Calculated properties

Formula; Symmetry; System; Functional; Remark; Result
VSi2; P6222; interstitial B, under 1 bar each of B2H6 and H2, if no compound forms; RPBE on rescaled r2SCAN geometries; not checked against measurements; "log10 of the boron solubility (atoms per host atom) at 100 °C -12.7; log10 of the boron solubility (atoms per host atom) at 400 °C -5.0"
CoSi2; Fm-3m; interstitial B, B takes a site of Co and pushes that atom out, under 1 bar each of B2H6 and H2, if no compound forms; RPBE on rescaled r2SCAN geometries; "not checked against measurements; the lowest interstitial has a host atom off its site, which may take a high barrier to reach; in the undisturbed crystal it would dissolve less, bind to vacancies much more strongly and perhaps move faster"; log10 of the boron solubility (atoms per host atom) at 100 °C -5.0
MoSi2; I4/mmm; B in an interstitial position, B2H6 and H2 partial pressures of 1 bar each, compound formation neglected; r2SCAN; not checked against measurements; "log10 of the boron solubility (atoms per host atom) at 100 °C -22.3; log10 of the boron solubility (atoms per host atom) at 400 °C -10.2; log10 of the boron solubility (atoms per host atom) at 800 °C -4.4"